K3Ga2Sb2 (Immm) was studied in r2SCAN+rVV10, where its interband ε2 (0.5 eV) equals 0.00, its interband ε2 (0.75 eV) equals 0.14, its interband ε2 (1 eV) equals 0.80, its interband ε2 (1.25 eV) equals 1.5, its interband ε2 (1.5 eV) equals 5.1 and its interband ε2 (2 eV) equals 5.2.

HfTa2Ga (Cmcm) was studied in r2SCAN meta-GGA, where its interband ε2 (3 eV) equals 13 and its interband ε2 (5 eV) equals 11.